Calculated properties

gaseous TaO(NH2)2, name: diamidooxotantalum / ωB97M-V//ωB97X-D3(BJ) / tantalum 5d content of the orbital containing the added electron in the relaxed negative ion 49 % / tantalum 6s content of the orbital containing the added electron in the relaxed negative ion 42 % / portion of the geometry-optimised anion's extra-electron orbital falling outside the shells occupied in the free atoms 6 % / root-mean-square orbital radius r<sub>rms</sub> of the excess electron (relaxed anion) 2.1 Å
gaseous Ta(OMe)4, name: tetramethoxotantalum / ωB97M-V//ωB97X-D3(BJ) / tantalum 5d content of the orbital containing the added electron in the relaxed negative ion 62 % / tantalum 6s content of the orbital containing the added electron in the relaxed negative ion 34 % / root-mean-square orbital radius r<sub>rms</sub> of the excess electron (relaxed anion) 1.8 Å
gaseous TaCl3, name: tantalum trichloride / ωB97M-V//ωB97X-D3(BJ) (remark: a ground state's spin is unsure) / tantalum 5d content of the orbital containing the added electron in the relaxed negative ion 83 % / chlorine 3p content of the orbital containing the added electron in the relaxed negative ion 13 % / portion of the geometry-optimised anion's extra-electron orbital falling outside the shells occupied in the free atoms 5 % / root-mean-square orbital radius r<sub>rms</sub> of the excess electron (relaxed anion) 1.5 Å
gaseous TaCl3(NEtMe), name: trichloro(ethylmethylamido)tantalum / ωB97M-V//ωB97X-D3(BJ) (remark: a ground state's spin is unsure; spin-contaminated) / tantalum 5d content of the orbital containing the added electron in the relaxed negative ion 73 % / tantalum 6s content of the orbital containing the added electron in the relaxed negative ion 17 % / chlorine 3p content of the orbital containing the added electron in the relaxed negative ion 5 % / root-mean-square orbital radius r<sub>rms</sub> of the excess electron (relaxed anion) 1.7 Å
gaseous Ta(iPr)F4, name: tetrafluoro(isopropyl)tantalum / ωB97M-V//ωB97X-D3(BJ) / tantalum 5d content of the orbital containing the added electron in the relaxed negative ion 68 % / fluorine 2p content of the orbital containing the added electron in the relaxed negative ion 11 % / tantalum 6s content of the orbital containing the added electron in the relaxed negative ion 10 % / portion of the geometry-optimised anion's extra-electron orbital falling outside the shells occupied in the free atoms 5 % / root-mean-square orbital radius r<sub>rms</sub> of the excess electron (relaxed anion) 1.6 Å
gaseous Ta(tBu)F4, name: (tert-butyl)tetrafluorotantalum / ωB97M-V//ωB97X-D3(BJ) / tantalum 5d content of the orbital containing the added electron in the relaxed negative ion 68 % / fluorine 2p content of the orbital containing the added electron in the relaxed negative ion 11 % / tantalum 6s content of the orbital containing the added electron in the relaxed negative ion 10 % / portion of the geometry-optimised anion's extra-electron orbital falling outside the shells occupied in the free atoms 5 % / root-mean-square orbital radius r<sub>rms</sub> of the excess electron (relaxed anion) 1.6 Å
gaseous TaCl5(PH3), name: pentachloro(phosphine)tantalum / ωB97M-V//ωB97X-D3(BJ) / tantalum 5d content of the orbital containing the added electron in the relaxed negative ion 66 % / chlorine 3p content of the orbital containing the added electron in the relaxed negative ion 24 % / portion of the geometry-optimised anion's extra-electron orbital falling outside the shells occupied in the free atoms 7 % / root-mean-square orbital radius r<sub>rms</sub> of the excess electron (relaxed anion) 1.8 Å
gaseous Ta(O)H2, name: dihydridooxotantalum / ωB97M-V//ωB97X-D3(BJ) (remark: a ground state's spin is unsure; spin-contaminated) / tantalum 5d content of the orbital containing the added electron in the relaxed negative ion 72 % / tantalum 6s content of the orbital containing the added electron in the relaxed negative ion 25 % / root-mean-square orbital radius r<sub>rms</sub> of the excess electron (relaxed anion) 1.7 Å
gaseous Ta(OH)4, name: tetrahydroxotantalum / ωB97M-V//ωB97X-D3(BJ) / tantalum 5d content of the orbital containing the added electron in the relaxed negative ion 60 % / tantalum 6s content of the orbital containing the added electron in the relaxed negative ion 36 % / root-mean-square orbital radius r<sub>rms</sub> of the excess electron (relaxed anion) 1.8 Å
gaseous TaFCl2, name: dichlorofluorotantalum / ωB97M-V//ωB97X-D3(BJ) / tantalum 5d content of the orbital containing the added electron in the relaxed negative ion 53 % / tantalum 6s content of the orbital containing the added electron in the relaxed negative ion 43 % / root-mean-square orbital radius r<sub>rms</sub> of the excess electron (relaxed anion) 1.9 Å
gaseous TaCl4(OtBu), name: (tert-butoxo)tetrachlorotantalum / ωB97M-V//ωB97X-D3(BJ) / tantalum 5d content of the orbital containing the added electron in the relaxed negative ion 69 % / chlorine 3p content of the orbital containing the added electron in the relaxed negative ion 24 % / portion of the geometry-optimised anion's extra-electron orbital falling outside the shells occupied in the free atoms 7 % / root-mean-square orbital radius r<sub>rms</sub> of the excess electron (relaxed anion) 1.7 Å
gaseous Ta(NtBu)(NEt2)2, name: (tert-butylimido)bis(diethylamido)tantalum / ωB97M-V//ωB97X-D3(BJ) / tantalum 5d content of the orbital containing the added electron in the relaxed negative ion 61 % / tantalum 6s content of the orbital containing the added electron in the relaxed negative ion 33 % / root-mean-square orbital radius r<sub>rms</sub> of the excess electron (relaxed anion) 2.0 Å
gaseous TaCl3(OiPr), name: trichloro(isopropoxo)tantalum / ωB97M-V//ωB97X-D3(BJ) (remark: spin-contaminated) / tantalum 5d content of the orbital containing the added electron in the relaxed negative ion 71 % / tantalum 6s content of the orbital containing the added electron in the relaxed negative ion 26 % / root-mean-square orbital radius r<sub>rms</sub> of the excess electron (relaxed anion) 1.6 Å
gaseous TaCl5(NCMe), name: (acetonitrile)pentachlorotantalum / ωB97M-V//ωB97X-D3(BJ) / tantalum 5d content of the orbital containing the added electron in the relaxed negative ion 65 % / chlorine 3p content of the orbital containing the added electron in the relaxed negative ion 23 % / carbon 2p content of the orbital containing the added electron in the relaxed negative ion 5 % / portion of the geometry-optimised anion's extra-electron orbital falling outside the shells occupied in the free atoms 7 % / root-mean-square orbital radius r<sub>rms</sub> of the excess electron (relaxed anion) 1.9 Å
gaseous TaO(OMe)2, name: dimethoxooxotantalum / ωB97M-V//ωB97X-D3(BJ) / tantalum 5d content of the orbital containing the added electron in the relaxed negative ion 51 % / tantalum 6s content of the orbital containing the added electron in the relaxed negative ion 44 % / root-mean-square orbital radius r<sub>rms</sub> of the excess electron (relaxed anion) 1.9 Å
gaseous TaH5, name: tantalum pentahydride / ωB97M-V//ωB97X-D3(BJ) / tantalum 5d content of the orbital containing the added electron in the relaxed negative ion 99 % / root-mean-square orbital radius r<sub>rms</sub> of the excess electron (relaxed anion) 1.4 Å